Calculated properties

## a-InGaZnO4 at a low density of 4.75 g/cm³, O atom (bonded to 1 In, 1 Ga and 2 Zn at 1.89 to 2.26 Å), defect-free, quenched sample 2
LAK on r2SCAN geometries results
remark: such values missed their lab check; a learned potential made the glass
quadrupole coupling C_Q of ¹⁷O: -2.98 MHz

## α-cristobalite SiO2(101) surface with 4.9 single silanol groups per nm², band of the Si-O stretch of OH bonded to Si (mixed with the motion of the slab's own bonds; 2 modes per cell) at the reacting site after the step O-MoCl4* + H2O → O-MoCl3(OH)* + HCl (earlier: MoCl5 binds at O-H and loses Cl as HCl), 1.6 nm² cell
r2SCAN+rVV10 results
remark: such values missed their lab check in r2SCAN+rVV10; the product may have lower forms
harmonic wavenumber of the band's lowest mode: 899 cm-1
harmonic wavenumber of the band's highest mode: 919 cm-1

## 4H-SiC (space group P63mc), Vac_{C}-Cl_{C} pair, 4H polytype, charge +2, spin 1/2, on the quasi-cubic site of C and the quasi-cubic site of C, about C1 symmetry, nucleus: Si with 3 C at 1.87 to 1.91 Å and 1 Si at 2.62 Å, 3.2 Å from the atom with the most spin
HSE06 results
remark: the isotropic part lacks core polarization
principal ²⁹Si hyperfine value (smallest in size): -177 MHz
principal ²⁹Si hyperfine value (middle in size): -179 MHz
principal ²⁹Si hyperfine value (largest in size): -253 MHz

## a-Al2O3 with a surface OH coverage of 7.2 per nm², reaction O-H* + MoOF4 → O-MoOF3* + HF at a full inhibitor layer of aniline (bound by aniline + OH* → C6H6N* + H2O; 4.5 per nm²), less one molecule per cell,, 1.11 nm² cell
r2SCAN+rVV10 results
remark: one patch of a glass that a learned potential made; the slab has a lower form
Bader charge of the reacting H atom at the transition state: 0.68 e
Bader charge of the reacting Mo atom at the transition state: 2.86 e
Bader charge of the reacting F atom at the transition state: -0.72 e

## Si–O bond cleavage in the silicon oxynitride cluster model Si(NH2)2(OH)-OSiH3 by HF in aqueous solution, 3 further explicit waters, etchant at 1 mol/L, associative path
ωB97M-V/SMD//B3LYP-D4 results
remark: this method missed its lab check
electronic energy of the third intermediate relative to the separated reactants (adduct): -128.8 kJ/mol
electronic energy of the fourth transition state relative to the separated reactants (Si-F forms): -90.3 kJ/mol
electronic energy of the fourth intermediate relative to the separated reactants (adduct): -153.3 kJ/mol
electronic energy of the fifth transition state relative to the separated reactants (Si-O breaks): -74.8 kJ/mol
electronic energy of the product complex relative to the separated reactants: -113.6 kJ/mol

## ScCoB4 (space group Pbam), r2SCAN structure, axes c < a < b
LAK results
ballistic conductance per area (across the (001) plane): 0.365 ×10¹⁵ S/m²
ballistic conductance per area (across the (100) plane): 0.410 ×10¹⁵ S/m²
ballistic conductance per area (across the (010) plane): 0.394 ×10¹⁵ S/m²
ballistic conductance per area (across the (110) plane): 0.412 ×10¹⁵ S/m²
ballistic conductance per area (across the (101) plane): 0.376 ×10¹⁵ S/m²
ballistic conductance per area (across the (011) plane): 0.366 ×10¹⁵ S/m²

## V_O defect in the interface region of a-HfO2 on a-InGa3Zn2O8, 5.0 Å into the amorphous InGa3Zn2O8 from interface 1, at a site bonded to 2 Ga + 1 Zn
r²SCAN results
remark: one site in one model; includes a wider rearrangement of the stack; a lower structure may be missing; the same calculation in HSE06 missed its lab check
effective correlation energy U (charge +1): -2.03 eV

## polar orthorhombic (Pca21) Hf0.5Zr0.5O2, (111) film at +2% biaxial strain, one quasi-random Hf16Zr16O64 cell, single domain, axis 1 the long one and 3 along the polarization as counted from fluorite
PBEsol results
remark: not checked against measurements
elastic constant C11: 309 GPa
elastic constant C22: 370 GPa
elastic constant C33: 366 GPa
elastic constant C23: 115 GPa
elastic constant C13: 85 GPa
elastic constant C12: 111 GPa

## Sn-substituted RuAl(100) (Al-terminated, one Al → Sn, site depth 2.8 Å)
rev-vdW-DF2 results
remark: this method missed its lab check on pure metals
substitution energy (Sn taken from solid α-Sn, Al returned to solid Al): 1.40 eV
segregation energy (from the like site 5.8 Å deep, negative if this site is favored): 0.06 eV

## isolated Ru adatom at the A-type step (square microfacet) of Ru(0001), with every third edge site occupied by Cu
transition-state theory on RPBE with PBEsol's prefactor results
remark: the same calculation in r2SCAN+rVV10 missed its lab check on barriers; the added element's arrangement is assumed
rate per path of hopping on the terrace (25 °C): 0.044 s⁻¹
rate per path of hopping on the terrace (100 °C): 27 s⁻¹
rate per path of hopping on the terrace (250 °C): 41000 s⁻¹
rate per path of hopping on the terrace (400 °C): 2.4e+06 s⁻¹

## the gas-phase reaction Ru(acac)2(CO)2 → Ru(acac)2(CO) + CO, acac: acetylacetonato
PBE0-D3(BJ) results
remark: this method missed its lab check
bond dissociation enthalpy at 298 K: 173.6 kJ/mol
reaction entropy at 298 K and 1 bar: 155 J/(mol K)

## amorphous phase of In-Ga-Zn-O with 4:1:1 cation stoichiometry, O atom (bonded to 3 In; 3.53 Å from the defect) at an O vacancy (charge +2; the missing O was bonded to 3 In and 1 Ga; nearest metals Ga at 2.1 Å, In at 2.5 Å, In at 2.5 Å, In at 2.6 Å and Zn at 2.8 Å)
LAK on r2SCAN geometries results
remark: such values missed their lab check; a learned potential made the glass
quadrupole coupling C_Q of ¹⁷O: 2.86 MHz

## antipolar orthorhombic (Pbca) ZrO2 with Sc on 6.25% of the cation sites and compensating vacancies on 1.56% of the O sites, clamped to the polar phase's (111) plane at -1% biaxial strain, in its own lowest orientation, one quasi-random Zr30Sc2O63 cell
HSE06 on r2SCAN+rVV10 geometries results
remark: not checked against measurements
highest filled level relative to the polar Pca21 film's (aligned at the anions): -0.10 eV
lowest empty level relative to the polar Pca21 film's (aligned at the anions): -0.07 eV

## clean W(110) surface, reaction Mo(cht)(CO)3 → C10H7MoO3* + H* (by C-H scission; Mo(cht)(CO)3 = tricarbonyl(cycloheptatriene)molybdenum) at a full inhibitor layer of (dimethylamino)trimethylsilane (bound by SiMe3(NMe2) → SiC5H14N* + ½ H2; 2.0 per nm²), less one molecule per cell,, 1.48 nm² cell
r2SCAN+rVV10 results
remark: an unconfirmed saddle; other bonds change too
Bader charge of the reacting W atom at the transition state: 0.24 e
Bader charge of the reacting C atom at the transition state: -0.41 e
Bader charge of the reacting H atom at the transition state: -0.15 e

## antimony–rhenium neutral-atom pair in isolation, lowest electronic state found, head-on collision, by centre-of-mass energy
scalar-relativistic Hartree-Fock results
remark: not checked against measurements
distance of closest approach (at 1000 eV): 0.750 Å
distance of closest approach (at 3000 eV): 0.552 Å

## β-Si3N4(0001) with 6.0 NH2 and 6.0 NH per nm², B atom (in BCl2H5HfN3; bonded to 2 N and 2 Cl) of the adsorbed product of the step Hf-N-H* + BCl3 → Hf-N-BCl2* + HCl (earlier: HfCl4 binds at N-H and loses Cl as HCl, then NH3 replaces the grafted group's Cl with NH2, releasing HCl (three times)), coverage 0.67 per nm²
r2SCAN+rVV10 results
remark: the product may have lower forms
shortest bond length B-N: 1.46 Å
longest bond length B-N: 1.56 Å
shortest bond length B-Cl: 1.87 Å
longest bond length B-Cl: 2.02 Å
height above the adsorbate-free surface's top heavy atom: 2.5 Å